First-principles data

1. NaIrS2 in P-3m1: DFT (PBEsol) E_f -0.75 eV per atom
2. InSiTe₃ in No. 162, biaxially strained by +1.6% in the (0001) plane: r2SCAN+D3(BJ) (remark: without LO-TO splitting) highest phonon wavenumber at q = 0 (without LO–TO splitting) 488 cm⁻¹
3. IrPt₂Zn in No. 123: DFT (LDA) volume 14.0 Å^3/atom
4. Rb2CaCl2I2 in I4/mmm, at 1.5 GPa: DFT (PBEsol) static dielectric constant ε0 6.8
5. BaRu2S4O2 in C2, on the lattice of CaRu2S4O2: MACE-MPA-0 (machine-learned potential) frequency of the lowest Γ-point optical mode (negative values denote imaginary frequencies) -41.86 cm⁻¹
6. CoZnZr in No. 63, +1.6% uniaxial strain parallel to [001]: DFT (r2SCAN) unit-cell parameter a 3.981 Å, lattice parameter b 8.899 Å, cell length c 5.166 Å, calculated density 7.822 g/cc, mean nearest-neighbor separation 2.565 Å, minimum first-shell distance around Zr 2.647 Å
7. MnGaGe in P4/nmm, -2.4% uniaxial strain along [100], other dimensions held: MACE-MPA-0 (machine-learned potential) (remark: without LO-TO splitting) highest phonon wavenumber at q = 0 (without LO–TO splitting) 222 cm⁻¹
8. ordered Sb₂Te₀.₅Se₂.₅ in No. 8: PET-MAD-S 1.6+D3(BJ) (machine-learned potential) VRH shear modulus G 20.94 GPa, VRH-averaged elastic modulus E 52.59 GPa, ν_VRH 0.255, longitudinal wave velocity of the polycrystalline aggregate 3.268 km/s, transverse elastic wave velocity in the polycrystal 1.873 km/s, Debye temperature from elastic wave velocities 203.8 K
9. CsCl-type LaIn in Pm-3m: PET-OMAD-S (machine-learned potential) volume 29.3 Å^3/atom
10. AgGa₂Sc₃ in No. 123: HSEsol volume 18.7 Å^3/atom
11. ZrAg2 in I4/mmm, on the lattice of YAg2: hybrid DFT (HSE06) (remark: without LO-TO splitting) highest phonon wavenumber at q = 0 (without LO–TO splitting) 143 cm⁻¹
12. GaGeP in No. 156: DFT (PBEsol) bulk modulus K 78 GPa
13. BiGa₂Sb in No. 115: PET-MAD-S 1.6 (machine-learned potential) frequency of the highest optical mode at Γ in the computed cell 205.3 cm⁻¹, alloy formation enthalpy from the F4̄3m parent compounds GaSb and GaBi 9.327 meV atom⁻¹
14. ordered Mg₀.₅Zn₀.₅SnO₃ in No. 44: DFT (PBEsol) volume 16.7 Å^3/atom
15. AgW₅ in No. 65, biaxially strained by -2% in the (001) plane: MACE-MPA-0 (machine-learned potential) E_strained − E_unstrained 18.38 meV atom⁻¹, average in-plane stress (tensile positive) -9.502 GPa
16. rhombohedral perovskite CuLaO₃, ε = +2.4% along [0001], all other strain components zero: AM05 density of states N(E) averaged over approximately EF ± 0.2 eV 0.284 states/eV per atom
17. Sc2CF2 in P-3m1: DFT (r2SCAN) (remark: without LO-TO splitting) highest phonon wavenumber at q = 0 (without LO–TO splitting) 666 cm⁻¹
18. AgCdKS₂ in No. 13: DFT (r2SCAN) static dielectric constant ε0 9.2
19. IrNaTe₂ in No. 194, (0001)-plane biaxial strain: +1.5%, cell clamped out of plane: PBE0 (remark: without LO-TO splitting) highest phonon wavenumber at q = 0 (without LO–TO splitting) 183 cm⁻¹
20. AlBCu₂Se₄ in No. 82, -3% uniaxial strain parallel to [001]: r2SCAN+rVV10 theoretical band-gap energy 1.76 eV
21. C₂NbV₂ in No. 166: DFT (PBEsol) (remark: without LO-TO splitting) highest phonon wavenumber at q = 0 (without LO–TO splitting) 644 cm⁻¹
22. Au₂GeS₂Se₂Sr in No. 5: DFT (PBEsol) (remark: doubtful) average ε∞ 7.836, n∞ (orientational average) 2.799
23. Ag₂CsH₅K₂ in No. 12: DFT (PBEsol) calculated density 3.965 g/cc, mean nearest-neighbor separation 2.292 Å, unit-cell parameter a 12.10 Å, lattice parameter b 3.272 Å, cell length c 10.01 Å, conventional unit cell angle β 114.1 °
24. CuInS₃Sr in No. 63: PET-OMAD-S (machine-learned potential) VRH shear modulus G 16.68 GPa, VRH-averaged elastic modulus E 45.55 GPa, ν_VRH 0.365, longitudinal wave velocity of the polycrystalline aggregate 3.976 km/s, transverse elastic wave velocity in the polycrystal 1.832 km/s, Debye temperature from elastic wave velocities 225.7 K
25. Nb₂O₈ScY in No. 3: SevenNet-l3i5+D3(BJ) (machine-learned potential) (remark: doubtful: the cell and its end members may not have kept one structure) alloy formation enthalpy from the P2/c parent compounds ScNbO₄ and YNbO₄ 23.78 meV atom⁻¹
26. wurtzite AlN in No. 186, +1% uniaxial strain parallel to [0001]: DFT (r2SCAN) theoretical direct gap Eg,dir 4.938 eV; vs experimental value: unstrained AlN (2H, P63mc): band gap = 6.2 eV (direct)
27. GaP₄Sb₃ in No. 156: r2SCAN+D4+SOC E_f 0.10 eV per atom
28. AuCu₄In in No. 156: PET-OMAD-S (machine-learned potential) stiffness matrix element C44 42.83 GPa, ν_VRH 0.383, longitudinal wave velocity of the polycrystalline aggregate 3.877 km/s, transverse elastic wave velocity in the polycrystal 1.689 km/s, Debye temperature from elastic wave velocities 233.7 K
29. BaMgIn3 in I-4m2, +1% biaxial strain in the (001) plane: LDA (VWN) density of states N(E) averaged over approximately EF ± 0.2 eV 0.362 states/eV per atom
30. Ni₂SnV in No. 225, in the NbNi₂Sn lattice: hybrid DFT (HSE06) net magnetic moment μ 0.61 μB per atom
31. BrCl₂Rb in No. 166: vdW-DF-cx hole effective mass mh* harmonically averaged over directions 1.849 m0, VRH shear modulus G 7.52 GPa, VRH-averaged elastic modulus E 18.99 GPa, stiffness matrix element C11 24.37 GPa, stiffness matrix element C12 9.72 GPa
32. AlB2-type B₂Cr, shear strain of +2.25% between the [11̄00] and [112̄0] directions: HISS (remark: without LO-TO splitting) highest phonon wavenumber at q = 0 (without LO–TO splitting) 967 cm⁻¹